Calculated properties

r2SCAN predicts that FrPdH2 (Cmcm) has a distance between the nearest palladium and hydrogen atoms of 1.74 Å and a distance between the nearest francium and hydrogen atoms of 3.23 Å. r²SCAN shifted to the HSE06 gap gives CaCuScTeS2 (Cmcm, #63) a zero-frequency electronic refractive index of 2.76, an electronic contribution to the dielectric constant of 7.63, an index of refraction at 589 nm of 3.23, a birefringence in the long-wavelength limit of 0.215, a birefringence at 589 nm of 0.637 and a photon energy hν at the 1 per micron onset of direct absorption of 2.00 eV. r²SCAN+U+rVV10 predicts that TiGe2F8 (C2/m) has an in-plane m_e* of 13 m_0, an electron effective mass m_n* (density of states) of 18 m_0, an effective DOS N_c (T = 300 K) of 2e+21 cm⁻³, a spacing of the two lowest CBs of 0.00 eV, an effective hole mass of 2.1 m_0 and a hole effective mass parallel to the layers of 2.3 m_0. r2SCAN gives La5Au2C2 (Pbam, #55) a La 5d orbital occupancy per atom of 2.1, a centroid of the occupied La 5d PDOS (E_F = 0) of -1.81 eV, a La 4f orbital occupancy per atom of 0.2, a centroid of the occupied La 4f PDOS (E_F = 0) of -1.77 eV, an Au 5d orbital occupancy per atom of 9.5 and a centroid of the occupied Au 5d PDOS (E_F = 0) of -4.78 eV. r2SCAN gives Rb2Pu3ZrO12 (Cm, #8) a distance between the nearest plutonium and oxygen atoms of 1.95 Å, a distance between the nearest zirconium and oxygen atoms of 2.04 Å and a distance between the nearest rubidium and oxygen atoms of 3.09 Å. r²SCAN+rVV10 gives Cs3PbU3Se8 (R-3m, #166) a J_s of 0.15 T and a degree of spin polarisation at the Fermi energy of 100 %. r2SCAN predicts that Cu6TiTaS8 (P-4m2, #115) has a second-order elastic constant C11 of 69.5 GPa, a second-order elastic constant C12 of 35.6 GPa, a second-order elastic constant C13 of 15.6 GPa, a second-order elastic constant C33 of 91.8 GPa, a second-order elastic constant C44 of 18.1 GPa and a second-order elastic constant C66 of 37.3 GPa. r2SCAN predicts that La2Pd2Pb (P4/mbm, #127) has a mean imaginary part of the interband dielectric function from 800 to 2500 nm of 33. r2SCAN predicts that Ti6Mn5Au (Immm, #71) has an electronic density of states at the Fermi level N(E_F) of 0.90 per eV per atom. r²SCAN+rVV10 shifted to the HSE06 gap gives C18H14CuN8 (P-1, #2) a photon energy hν at the 1 per micron onset of direct absorption of 4.41 eV, a calculated absorption onset energy minus bandgap of 0.42 eV, a photon energy hν at the 10 per micron onset of direct absorption of 5.67 eV, an absorption coefficient at 589 nm from direct transitions of 0.00 per μm and an ideal solar cell efficiency for a 0.5 μm thick absorber with direct absorption only of 0.0 %. r2SCAN predicts that Ba2TbSbO6 (Fm-3m, #225) has a Ba 5p orbital occupancy per atom of 5.9, a VBM-referenced center of mass of the occupied Ba 5p partial DOS of -10.70 eV, a Tb 5d orbital occupancy per atom of 1.4, a VBM-referenced center of mass of the occupied Tb 5d partial DOS of -2.46 eV, a Sb 5s orbital occupancy per atom of 0.7 and a VBM-referenced center of mass of the occupied Sb 5s partial DOS of -7.19 eV. r2SCAN gives Ag2ZnGa5 (C2/m, #12) an Ag 4d contribution to N(E_F) in states per eV per Ag atom of 0.061, a Zn 3d contribution to N(E_F) in states per eV per Zn atom of 0.010, a Ga 4s contribution to N(E_F) in states per eV per Ga atom of 0.094 and a Ga 4p contribution to N(E_F) in states per eV per Ga atom of 0.28. r2SCAN predicts that Mg14CoNi (Amm2, #38) has a mean Bader effective charge Q_B of Mg of 0.58 e, a mean Bader effective charge Q_B of Co of -4.06 e and a mean Bader effective charge Q_B of Ni of -3.79 e. r2SCAN predicts that ordered BaZr0.25Ti0.75O3 (R-3m, #166) has a B_0 of 138 GPa. GW (G0W0@r²SCAN) gives karrooite (magnesium dititanate) (Cmcm, #63) a calculated min. direct gap of 4.98 eV, a VBM quasiparticle weight Z of 0.75 and a Z factor at the conduction band edge of 0.74. Measurements on it find a band gap of 3.6 eV (298 K). r²SCAN+rVV10 predicts that NH4Sb(PO4)F·H2O (P-1, #2) has a m_h* (DOS) of 3.5 m_0, a valence-band effective DOS at 300 K of 1.6e+20 cm⁻³ and a splitting of the top two valence bands of 0.00 eV. r2SCAN predicts that Ca3Zn3Al (C2/m, #12) has an E_form of -0.3 eV per atom. r²SCAN+U gives Sr4MnSn3O12 (Im-3m, #229) a size of the Mn NMR quadrupolar coupling C_Q of 0.053 MHz, a highest zero-field quadrupole resonance frequency of the Mn nuclei of 0.016 MHz, a Sn-site V_zz of 5.75 ×10²¹ V/m² and a Sn-site field-gradient asymmetry parameter of 0.00. r2SCAN gives La8CoGa2 (C2/m, #12) an E_form of -0.3 eV per atom. r²SCAN+rVV10 gives C15H11NO4S (P-1, #2) a distance between the nearest hydrogen and nitrogen atoms of 1.03 Å, a distance between the nearest carbon and hydrogen atoms of 1.08 Å, a distance between the nearest carbon and oxygen atoms of 1.26 Å, a shortest C–C distance of 1.36 Å and a distance between the nearest oxygen and sulfur atoms of 1.44 Å. r²SCAN+rVV10 gives RbLiCdS2 (I-4m2, #119) an in-plane electron effective mass m*_ab of 0.27 m_0 and an electron m* (∥ c) of 0.30 m_0. r²SCAN with spin–orbit coupling predicts that SrMnIrAs2 (I-4m2) has a magnetocrystalline anisotropy constant of 5.01 MJ/m³ and an anisotropy energy E_ani of 3.2 meV per magnetic atom. r²SCAN+rVV10 predicts that MgZrCl6 (P-31c, #163) has a mean Bader effective charge Q_B of Mg of 1.74 e, a mean Bader effective charge Q_B of Zr of 2.46 e and a mean Bader effective charge Q_B of Cl of -0.70 e. r2SCAN gives Ce (Cmcm) a real part ε_1 of the complex permittivity for 633 nm light of -12 and an imaginary part of the relative permittivity at 633 nm of 34. r2SCAN predicts that Sr3Mg3Ag2 (Pnma, #62) has a mean Bader effective charge Q_B of Sr of 1.24 e, a mean Bader effective charge Q_B of Mg of 0.40 e and a mean Bader effective charge Q_B of Ag of -2.45 e. r2SCAN gives ZrVW (Imma, #74) a bare conduction-electron plasma energy E_p of 4.03 eV, an unscreened plasma energy (minimum over polarisation directions) of 3.47 eV, a ħω of the lowest plasmon of 10.01 eV, a total solar absorptance of an opaque surface of 37 %, a luminous transmittance T_lum for a 10 nm thin film of 12 % and a spectral width of the indefinite-permittivity range of 0.00 eV. r2SCAN gives Ho3Pt4 (R-3) a rigidity modulus of 33.8 GPa, a modulus of elasticity in tension of 93.3 GPa, a transverse contraction ratio of 0.38, a calculated density of 15.1 g/cm³, a bulk modulus under hydrostatic loading of 128 GPa and a universal anisotropy of 0.36. r²SCAN+rVV10 predicts that C13H24ClNO (P-1) has an electron effective mass m_n* (density of states) of 11 m_0, an effective DOS N_c (T = 300 K) of 9.4e+20 cm⁻³, a spacing of the two lowest CBs of 0.12 eV, a m_h* (DOS) of 21 m_0, a valence-band effective DOS at 300 K of 2.4e+21 cm⁻³ and a splitting of the top two valence bands of 0.01 eV. r²SCAN+U predicts that Cs4PuO5 (I4, #79) has a mean Bader effective charge Q_B of Cs of 0.83 e, a mean Bader effective charge Q_B of Pu of 2.52 e and a mean Bader effective charge Q_B of O of -1.17 e. r2SCAN predicts that CrPdAl2 (P4/mmm) has a reflectivity at 450 nm of 46 %, a reflectivity at 550 nm of 45 %, a reflectivity at 633 nm of 45 % and a reflectivity at 650 nm of 45 %. r2SCAN gives CaRu2GaP (I4mm, #107) a distance between the nearest ruthenium and phosphorus atoms of 2.30 Å, a distance between the nearest ruthenium and gallium atoms of 2.47 Å and a distance between the nearest calcium and ruthenium atoms of 3.17 Å. r2SCAN gives BaAlGe (P6_3/mmc, #194) a mean atomic volume of 28 A^3/atom.